Computed values

orthorhombic perovskite SmRhO3 by r2SCAN → effective mass of electrons 2.60 mₑ
CrWO4 (space group No. 65) by r2SCAN+U → effective mass of electrons 0.68 mₑ
CrN2 (space group No. 194) by r2SCAN → effective mass of electrons 1.60 mₑ
reidite (ZrSiO4) (space group No. 88) by r2SCAN → effective mass of electrons 7.10 mₑ
Rb5SmO4 (space group No. 59) by r2SCAN+rVV10 → effective mass of electrons 0.47 mₑ
Na2SrMnCl6 (space group No. 146) by r2SCAN+U+rVV10 → effective mass of electrons 13.00 mₑ
Y2V2O7 (space group Fd-3m) by r2SCAN+U → effective mass of electrons 0.61 mₑ
Y2NiGeO6 (space group No. 14) by r2SCAN+U → effective mass of electrons 2.70 mₑ
NaSeH (space group No. 160) by r2SCAN → effective mass of electrons 0.29 mₑ
Sr2CoN2 (space group No. 139) by r2SCAN → effective mass of electrons 5.80 mₑ
CaThSi2O7 (space group No. 5) by r2SCAN → effective mass of electrons 0.65 mₑ
RbKTeF6 (space group P3) by r2SCAN → effective mass of electrons 3.10 mₑ
C5H13N3O3 (space group No. 2) by r2SCAN+rVV10 → effective mass of electrons 25.00 mₑ
C10H6Cu2N4 (space group No. 15) by r2SCAN+rVV10 → effective mass of electrons 4.40 mₑ
NaCmTiO4 (space group No. 129) by r2SCAN → effective mass of electrons 0.92 mₑ
LiHI (space group No. 12) by r2SCAN+rVV10 → effective mass of electrons 0.55 mₑ
Ba3Th2ZrAs6 (space group No. 12) by r2SCAN+rVV10 → effective mass of electrons 0.24 mₑ
CsRb2PtO4 (space group No. 71) by r2SCAN → effective mass of electrons 23.00 mₑ
KPSeS2 (space group No. 71) by r2SCAN+rVV10 → effective mass of electrons 0.69 mₑ
SrNi2Ti2O7 (space group No. 42) by r2SCAN+U → effective mass of electrons 2.90 mₑ
C8H22I6N2Pb (space group No. 14) by r2SCAN+rVV10 → effective mass of electrons 0.47 mₑ
CaPt4P6 (space group No. 15) by r2SCAN → effective mass of electrons 0.36 mₑ
Li5CrO4 (space group No. 10) by r2SCAN+U → effective mass of electrons 7.40 mₑ
Cr4SnS8 (space group No. 216) by r2SCAN → effective mass of electrons 0.32 mₑ